formula & space group & case & method & substitutional energy [eV] \\
\hline
L10 CoPt & P4/mmm & Si substituting for Co, 1 in 16 & PET-OMat-S (machine-learned potential) & -0.95 \\